Computed values

crystal; symmetry; method; result
tetragonal BaZnPF; P4/nmm; r²SCAN; "linear strain along a (%) per 1% increase in volume 0.30; Δc/c (%) per 1% ΔV/V 0.40"
monoclinic Sc2GeO5; C2/c; r²SCAN; "band center of the strongest IR absorption 597 1/cm; IIR of the strongest band 1262 km/mol; total IR intensity 7288 km/mol; max. polar LO freq. 870 1/cm"